First-principles data

Crystal; Space group; Method; Remark; Energy of mixing from In3Al2P5 and In3Ga2P5 in the R3m structure [meV/atom]
In3AlGaP5; Pm; hybrid DFT (HSE06); doubtful: it includes the strain energy of another functional's geometry; 0.344